InAsS$_3$ in Immm, orthorhombic; r2SCAN meta-GGA; E$_{form}$ -0.12 eV per atom